When Cd substituting for Ga (site 2 of 3) in Ga3Al3AsSb5 [P3m1] (1 in 12) is calculated with r²SCAN (remark: doubtful: the moment doesn't fit the electron count, so bands are partly filled on this k-mesh), the total magnetization of the cell is 0.557 μB and the highest spin magnetic moment among all atomic sites is 0.067 μB. We ran PBEsol on the point defect Ir_Si in thortveitite-type scandium disilicate (substituted fraction x = 1/8) and found that its total magnetization of the cell is 1 μB and its highest spin magnetic moment among all atomic sites is 0.430 μB. When the point defect Ag_Al in rhombohedral AlBiO3 [R3c] (substituted fraction x = 1/8) is calculated with r²SCAN+rVV10, the total magnetization of the cell is 2 μB and the highest spin magnetic moment among all atomic sites is 0.821 μB. When the point defect V_Ba^{0} (site 1 of 2) in NbBiBa2O6 [R3] (30 atoms/cell) is calculated with PBEsol (remark: doubtful), the total magnetization of the cell is 0.249 μB and the highest spin magnetic moment among all atomic sites is 0.083 μB. When the point defect Cl_Se in HgCu2GeS2Se2 [C2] (substituted fraction x = 1/8) is calculated with PBEsol (remark: doubtful: the moment doesn't fit the electron count, so bands are partly filled on this k-mesh), the total magnetization of the cell is 0.586 μB and the highest spin magnetic moment among all atomic sites is 0.092 μB. We ran SCAN+rVV10 on the point defect Bi_Ti in LiNbO3-type zinc metatitanate [R3c] (substituted fraction x = 1/8) and found that its total magnetization of the cell is 1 μB and its highest spin magnetic moment among all atomic sites is 0.199 μB. When the point defect Cu_i^{0} in ZrBa2GeO6 [Fm-3m] (40 atoms/cell) is calculated with PBE0-1/3 (remark: doubtful), the total magnetization of the cell is 0.000 μB and the highest spin magnetic moment among all atomic sites is 0.000 μB. When the point defect Cl_F in manganese(II) hexafluorotitanate [Fm-3m] (substituted fraction x = 1/24) is calculated with r²SCAN+rVV10, the total magnetization of the cell is 20 μB and the highest spin magnetic moment among all atomic sites is 4.375 μB. When a neutral Zn vacancy (4-fold site) in Zn2TiO4 [Imma] (28-atom cell) is calculated with vdW-DF-C09 (remark: doubtful: the moment doesn't fit the electron count, so bands are partly filled on this k-mesh), the total magnetization of the cell is 1.243 μB and the highest spin magnetic moment among all atomic sites is 0.127 μB. We ran r²SCAN on the point defect Si_Al (site 1 of 4) in Al7P6As [Imm2] (substituted fraction x = 1/14) (remark: doubtful) and found that its total magnetization of the cell is 0.315 μB and its highest spin magnetic moment among all atomic sites is 0.017 μB. When the point defect Ca_Fe^{0} in FeCaO2Cl [C2/m] (30 atoms/cell) is calculated with r²SCAN (remark: not the ground state), the total magnetization of the cell is 24 μB and the highest spin magnetic moment among all atomic sites is 3.923 μB. We ran HSE12 on the point defect Fe_Pd in CsCl-type InPd (dopant: Fe, 12.5%) (remark: doubtful) and found that its total magnetization of the cell is 2.5 μB. We ran r²SCAN+D3(BJ)-ATM on the point defect Br_O in Sc2BaO4 [I41/amd] (substituted fraction x = 1/16) and found that its total magnetization of the cell is 1 μB and its highest spin magnetic moment among all atomic sites is 0.189 μB. We ran r²SCAN on the point defect Mg_Ga in gallium niobate [I-4] (substituted fraction x = 1/4) and found that its total magnetization of the cell is 1.001 μB and its highest spin magnetic moment among all atomic sites is 0.121 μB. We ran LDA+U on the point defect Pb_In in ordered In0.5Ga0.5Se0.5Te0.5 [P63mc] (substituted fraction x = 1/8) (remark: doubtful: the moment doesn't fit the electron count, so bands are partly filled on this k-mesh) and found that its total magnetization of the cell is 0.555 μB and its highest spin magnetic moment among all atomic sites is 0.079 μB. We ran LDA on the point defect V_Ga^{0} (site 1 of 2) in ordered In0.25Ga0.75N [Pmm2] (32 atoms/cell) and found that its total magnetization of the cell is 2.994 μB and its highest spin magnetic moment among all atomic sites is 0.240 μB. We ran LDA on Pb2Co25 [R-3m] (widely separated impurity pair) (remark: doubtful) and found that its total magnetization of the cell is 37.25 μB. When the point defect Ge_Ga (site 2 of 2) in defect chalcopyrite manganese gallium selenide (dopant: Ge, 10%) is calculated with LDA, the total magnetization of the cell is 24 μB and the highest spin magnetic moment among all atomic sites is 4.641 μB. When As substituting for S (site 3 of 3) in Y3NiAlS7 [P63] (1 in 14) is calculated with SCAN+rVV10, the total magnetization of the cell is 3 μB and the highest spin magnetic moment among all atomic sites is 1.266 μB. When the point defect H_O (site 1 of 2) in hexagonal barium titanium oxide [P63/mmc] (substituted fraction x = 1/18) is calculated with optPBE-vdW (remark: doubtful), the total magnetization of the cell is 0.366 μB and the highest spin magnetic moment among all atomic sites is 0.093 μB. We ran HSE06 on the point defect Se_As in K4Na2AsBi [P-6m2] (substituted fraction x = 1/4) (remark: doubtful) and found that its total magnetization of the cell is 1 μB. We ran r²SCAN on the point defect V_Sn^{0} (site 2 of 3) in ordered Sn0.3125Ge0.6875 [P-4m2] (32 atoms/cell) (remark: doubtful) and found that its total magnetization of the cell is 0.372 μB and its highest spin magnetic moment among all atomic sites is 0.032 μB. We ran r²SCAN+rVV10 on the point defect Na_Se (site 2 of 2) in ε-indium monoselenide [P-6m2] (substituted fraction x = 1/16) (remark: doubtful: the moment doesn't fit the electron count, so bands are partly filled on this k-mesh) and found that its total magnetization of the cell is 0.804 μB and its highest spin magnetic moment among all atomic sites is 0.066 μB. We ran AM05 on a neutral Pb-on-Co antisite in PbCo2F6 [P-31m] (27-atom cell) and found that its total magnetization of the cell is 15 μB and its highest spin magnetic moment among all atomic sites is 2.635 μB.